Computed values

Q: What does DFT-PBEsol give for the band of the skeletal bend at N bonded to two C and Hf (mixed with the rock of CH3 bonded to C; the highest in wavenumber of 3 such; one mode per cell) at the reacting site after the step O-H* + Hf(NEt2)4 → O-Hf(NEt2)3* + HNEt2 on (101) surface of α-cristobalite SiO$_{2}$ with 4.9 Q³ silanols/nm² (1.6 nm² cell) (remark: not checked against measurements; the product may have lower forms; rough, from few k-points)?
A: The IR intensity per cell summed over both in-plane directions is 39 km/mol.

Q: What does r²SCAN+rVV10 give for the band of the Si-N stretch of NH2 bonded to Hf and Si (the lower in wavenumber of 2 such; one mode per cell) at the reacting site after the step N-H* + N-Hf(NH2)3* → (N)2Hf(NH2)2* + NH3 (earlier: HfCl4 binds at N-H and loses Cl as HCl, then NH3 replaces the grafted group's Cl with NH2, releasing HCl (three times)) on β-Si$_{3}$N$_{4}$(0001) functionalized with NH$_{2}$ at 6.0/nm² and NH at 6.0/nm² (1.5 nm² cell) (remark: not checked against measurements; the product may have lower forms)?
A: The infrared intensity per cell for polarization perpendicular to the surface is 19 km/mol.

Task: estimate the DFT-PBEsol result for the band of the bend of SiH bonded to three Si (4 modes per cell) beside the reacting site before the step SiH3CH3(g) → SiH3* + CH3* (at two bonded surface atoms (bare Si and bare Si)) on otherwise H-covered Si(110) (1.3 nm² cell) (remark: not checked against measurements; rough, from few k-points).
Answer: IR intensity per cell summed over both in-plane directions 1100 km/mol